C2 Ge3 in Imm2, No. 44, at 8 gigapascals by LDA -> mean atomic volume 13 A^3/atom
AlSb in F-43m, at 4.5 GPa by PBEsol -> theoretical E_gap 1.0 eV; vs measured: AlSb (F-43m) at ambient pressure: band gap 1.6 eV (300 K)